tetragonal Au₁₂CuIn₃ (P4/mmm), substitutional Sn impurity at the In site (site 1 of 2), 1 in 6 by GGA-PBEsol → substitution energy E_sub 0.38 eV
trigonal TaSi₂ (P3₂12), substitutional Mo impurity at the Si site, 1 in 18 by mBEEF (remark: doubtful: it includes the strain energy of another functional's geometry) → substitution energy E_sub 2.15 eV
La8Bi3Te4Se (R-3m), Sb substituting for Bi, 1 in 6 by PET-OMat-S (machine-learned potential) → substitution energy E_sub -0.58 eV
rhombohedral Cs₃TeO₃F₃ (R3), substitutional S impurity at the O site, 1 in 9 by HSE → substitution energy E_sub 1.74 eV
WC-type NbN, substitutional Sn impurity at the Nb site, 1 in 18 by DFT-LDA (remark: doubtful: it includes the strain energy of another functional's geometry) → substitution energy E_sub 5.13 eV
monoclinic NbMo₃S₃Se₅ (Cm), substitutional N impurity at the S site (next to 2 Mo and 1 Nb), 1 in 6 by r2SCAN+rVV10 (remark: doubtful: it includes the strain energy of another functional's geometry) → substitution energy E_sub 1.72 eV
Ti4Ru3Cu (Pmmm), Ta substituting for Ti (next to 4 Cu and 4 Ru), 1 in 16 by rev-vdW-DF2 (remark: doubtful: it includes the strain energy of another functional's geometry) → substitution energy E_sub 0.52 eV
pyrochlore Lu₂Sn₂O₇, substitutional Ca impurity at the Lu site, 1 in 8 by MACE-MPA-0 (machine-learned potential) → substitution energy E_sub 2.42 eV
hexagonal Pt₂Te (P6₃/mmc), substitutional I impurity at the Te site, 1 in 8 by GGA-PBEsol → substitution energy E_sub 1.03 eV
BiSb3Te3 (C2/m), Cl substituting for Te (next to 3 Bi and 3 Sb), 1 in 18 by PET-MAD-S 1.6+D3(BJ) (machine-learned potential) → substitution energy E_sub -0.73 eV
tetragonal AgHg₂InTe₄ (I4̄2m), substitutional Al impurity at the Hg site, 1 in 8 by mBEEF (remark: doubtful: it includes the strain energy of another functional's geometry) → substitution energy E_sub -0.25 eV
trigonal Mo₂SnS₆ (P3m1), substitutional Fe impurity at the Mo site (site 1 of 2), 1 in 8 by r2SCAN+rVV10 → substitution energy E_sub 3.10 eV
tetragonal WPt₆Cu (P4/mmm), substitutional Ag impurity at the Cu site, 1 in 4 by PET-OMat-S (machine-learned potential) → substitution energy E_sub 0.39 eV
L12 Fe3Ga (Pm-3m), Ru substituting for Ga, 1 in 8 by SOGGA (remark: doubtful) → substitution energy E_sub 1.65 eV
trigonal SiSb₄Te₇ (P3̄m1), substitutional P impurity at the Si site, 1 in 4 by optPBE-vdW → substitution energy E_sub 0.64 eV
trigonal TaTi₂C₃ (P3̄m1), substitutional B impurity at the C site (next to 3 Ta and 3 Ti), 1 in 12 by r²SCAN → substitution energy E_sub 0.64 eV